Computed values

wurtzite ZnO doped with 8.33% Be on the cation sites, (0001) film at -2% biaxial strain, one quasi-random Zn44Be4O48 cell, single domain by r2SCAN+rVV10 -> clamped-ion e33 -0.72 C m⁻², internal-strain contribution to the piezoelectric constant e33 1.76 C m⁻², C33 at fixed internal atomic coordinates 361 GPa
Ce-doped polar orthorhombic ZrO2 (Pca2₁) with Ce on 6.25% of cation sites, (001) film at -2% biaxial strain, one quasi-random Zr30Ce2O64 cell, single domain, axis 1 the long one and 3 along the polarization as counted from fluorite by r2SCAN+rVV10 -> clamped-ion e33 0.70 C m⁻², internal-strain contribution to the piezoelectric constant e33 -1.81 C m⁻², C33 at fixed internal atomic coordinates 433 GPa
polar Pca2₁ phase of HfO2 with 18.8 cat.% Lu and compensating vacancies on 4.69% of O sites, stress-free, one quasi-random Hf26Lu6O61 cell, single domain, axis 1 the long one and 3 along the polarization as counted from fluorite by r2SCAN+rVV10 (remark: the polar phase is strongly distorted; a more distorted form of the stress-free polar phase is lower) -> clamped-ion e33 0.37 C m⁻², internal-strain contribution to the piezoelectric constant e33 -0.05 C m⁻², C33 at fixed internal atomic coordinates 446 GPa
wurtzite AlN with Ga on 12.5% of the cation sites and La on 12.5% of the cation sites, stress-free, one quasi-random Al36Ga6La6N48 cell, single domain by r2SCAN+rVV10 -> clamped-ion e33 -0.64 C m⁻², internal-strain contribution to the piezoelectric constant e33 2.11 C m⁻², C33 at fixed internal atomic coordinates 405 GPa
polar Pca2₁ phase of HfO2 with 6.25 cat.% Sc and compensating vacancies on 1.56% of O sites, (111) film at -1% biaxial strain, one quasi-random Hf30Sc2O63 cell, single domain, axis 1 the long one and 3 along the polarization as counted from fluorite by r2SCAN+rVV10 -> clamped-ion e33 0.59 C m⁻², internal-strain contribution to the piezoelectric constant e33 -1.91 C m⁻², C33 at fixed internal atomic coordinates 459 GPa
wurtzite GaN with Ca on 12.5% of the cation sites and compensating vacancies on 4.17% of the N sites, stress-free, one quasi-random Ga42Ca6N46 cell, single domain by r2SCAN+rVV10 (remark: the gap is narrow, which makes responses unsure) -> clamped-ion e33 -0.66 C m⁻², internal-strain contribution to the piezoelectric constant e33 1.98 C m⁻², C33 at fixed internal atomic coordinates 386 GPa
polar o-phase of ZrO2 (Pca2_1) with Sn substituting 3.12% of the cations and 3.12% of the O sites left vacant without charge compensation, stress-free, one quasi-random Zr31SnO62 cell, single domain, axis 1 the long one and 3 along the polarization as counted from fluorite by r2SCAN+rVV10 -> clamped-ion e33 0.66 C m⁻², internal-strain contribution to the piezoelectric constant e33 -2.54 C m⁻², C33 at fixed internal atomic coordinates 405 GPa
wurtzite-type AlN containing Ge at 18.8% of cation sites and charge-balancing cation vacancies at 6.25% of cation sites, stress-free, one quasi-random Al36Ge9N48 cell, single domain by r2SCAN+rVV10 -> clamped-ion e33 -0.46 C m⁻², internal-strain contribution to the piezoelectric constant e33 1.93 C m⁻², C33 at fixed internal atomic coordinates 470 GPa
wurtzite ZnO doped with 50% Mg on the cation sites, (0001) film at +3% biaxial strain, one quasi-random Zn24Mg24O48 cell, single domain by r2SCAN+rVV10 -> clamped-ion e33 -0.24 C m⁻², internal-strain contribution to the piezoelectric constant e33 2.86 C m⁻², C33 at fixed internal atomic coordinates 236 GPa